B-Nb2O5, Fe_Nb defect, substituted fraction x = 1/8 by HSE06 → lattice constant a 12.62 Å, lattice constant b 4.852 Å, lattice constant c 5.514 Å, mean distance from the doped site to its 6 nearest neighbours 1.871 Å, change in volume per atom -2.912 %